DFT results

Crystal & Space group & System & Functional & Remark & ⁶³Cu anisotropic hyperfine constant b (A∥ = a + 2b) [MHz] \\
\hline
monoclinic HfO$_{2}$ & - & pair made of a lanthanum dopant on a hafnium site and a copper interstitial defect, charge -1, spin 1/2, about C1 symmetry, nucleus: Cu with 3 O at 1.94 to 2.23 Å and 4 Hf at 2.59 to 2.77 Å, part of the defect and with the most spin & PBEsol on HSE06 geometries & transition-metal guests' couplings missed their lab check; this charge is never the stable one; the orbital term is left out, and may be large & 37.6 \\
wurtzite ZnO & P6$_{3}$mc & pair made of a copper dopant on a zinc site and a tin dopant on a zinc site, charge +2, spin 1/2, about C1 symmetry, nucleus: Cu with 4 O at 1.89 to 2.30 Å, part of the defect and with the most spin & DD-PBE0 on HSE06 geometries & transition-metal guests' couplings missed their lab check; the orbital term is left out, and may be large & -282 \\
α-quartz SiO$_{2}$ & P3$_{2}$21 & pair made of a zirconium dopant on a silicon site and a copper interstitial defect, charge +2, spin 1/2, about C1 symmetry, nucleus: Cu with 4 O at 1.88 to 2.28 Å, part of the defect and with the most spin & PBEsol on HSE06 geometries & transition-metal guests' couplings missed their lab check; the orbital term is left out, and may be large & 200 \\